| compound | theory | log10 of the rate constant of the forward reaction in s⁻¹ at 200 °C | log10 of the rate constant of the forward reaction in s⁻¹ at 300 °C | log10 of the rate constant of the forward reaction in s⁻¹ at 400 °C | log10 of the reverse rate constant in s⁻¹ at 300 °C, per site at unit coverages |
|---|---|---|---|---|---|
| the reaction CH2CH* → C2H2* + H* on Ru(10-15) | harmonic transition-state theory on RPBE//rev-vdW-DF2 | 10.0 | 10.5 | 10.9 | 4.3 |